Calculated properties

formula  system  method  remark  vacuum level on the side the polarization points toward minus that on the opposite side [eV]
slab model of the orthorhombic Pca21 Hf0.5Zr0.5O2 (111) surface (free-standing, 5 cation layers)  polarization along c, alternating Hf and Zr planes, 4 O replaced by NH per 45 Å² cell on each surface  PBEsol on r2SCAN+rVV10 geometries  not checked against measurements; sensitive to the arrangement of H  -1.21